Computed values

| Compound | Symmetry | Case | Functional | Result | measured |
|---|---|---|---|---|---|
| trigonal ZrTiS$_2$Se$_2$ | P3m1, #156 | - | DFT-LDA | formation energy -1.37 eV per atom | - |
| tetragonal IrRu | I4$_1$/amd, #141 | - | MS-B86bl | density of states within about 0.2 eV of the Fermi level 0.879 states/eV per atom; mean Fermi velocity 6.668 10⁵ m/s | - |
| VMo | P4/nmm | - | r2SCAN meta-GGA | density 8.494 g/cm³; mean distance to the nearest neighbour 2.638 Å; lattice constant a 3.064 Å; lattice constant c 6.118 Å; mean distance from the Mo site to its 14 nearest neighbours 2.836 Å | - |
| CaF2 | Pnnm | - | DFT (PBEsol) | transverse speed of sound in a polycrystal 2.934 km/s; elastic Debye temperature 392.1 K | CaF2 (Fm-3m): transverse speed of sound = 3760 m/s, Debye temperature = 470 K (calorimetric, Debye fit near T = 0.3 theta) |
| orthorhombic Rh$_2$PtCu$_3$ | Amm2, #38 | - | r2SCAN meta-GGA | density of states within about 0.2 eV of the Fermi level 1.085 states/eV per atom | - |
| monoclinic Ba$_2$Al$_2$O$_5$ | C2/m, #12 | - | r2SCAN meta-GGA | volume 14.1 Å³ per atom | - |
| triclinic MgZn$_4$Te$_2$Se$_3$ | P1, #1 | - | GLLB-SC | computed band gap 2.43 eV | - |
| rocksalt ScN | - | +4.5% [111] uniaxial strain, lateral dimensions fixed | r2SCAN meta-GGA | energy relative to the unstrained cell 31.52 meV/atom; uniaxial stress, positive in tension 19.38 GPa | - |
| tetragonal TaAs | I4$_1$md, #109 | under 8 GPa pressure | PET-OMAD-S (machine-learned potential) | shear modulus (Hill average) 100.4 GPa; Young's modulus (Hill average) 260.5 GPa; elastic constant C11 335.3 GPa; elastic constant C12 194.9 GPa; elastic constant C13 157.3 GPa; elastic constant C33 268.7 GPa | - |
| orthorhombic Pt$_3$In | Cmmm, #65 | - | RPA@r²SCAN | energy relative to the Pm-3m structure 91.27 meV/atom | - |
| orthorhombic PtAsS | Pmn2$_1$, #31 | - | DFT (PBEsol) | density of states within about 0.2 eV of the Fermi level 0.572 states/eV per atom; shear modulus (Hill average) 38.33 GPa; Young's modulus (Hill average) 105.2 GPa; Drude plasma energy (mean over directions) 4.240 eV; resistivity times mean free path, ρλ (mean over directions) 13.68 10⁻¹⁶ Ω m²; Poisson's ratio (Hill average) 0.373 | - |
| Zr2Pd3Ag | P4mm | - | DFT-LDA | density of states within about 0.2 eV of the Fermi level 0.360 states/eV per atom | - |
| Si3Ge7 | R3m | +1% biaxial strain in the (0001) plane | r2SCAN meta-GGA | lattice constant a 3.999 Å; lattice constant c 48.30 Å; density 4.414 g/cm³; mean distance to the nearest neighbour 2.425 Å; shortest distance from Ge to its first shell of neighbours 2.399 Å; longest distance from Ge to its first shell of neighbours 2.453 Å | - |
| monoclinic GeBiTe$_2$Se | C2, #5 | - | r²SCAN+D3(BJ) | mean electron effective mass 0.13 electron masses | - |
| NiPt2B3 | C2/m | - | DFT (PBEsol) | longitudinal speed of sound in a polycrystal 4.994 km/s; transverse speed of sound in a polycrystal 2.404 km/s; elastic Debye temperature 367.8 K | - |
| rhombohedral InPO$_2$ | R$\bar{3}$m, #166 | - | DFT (PBEsol) | volume 13.8 Å³ per atom | - |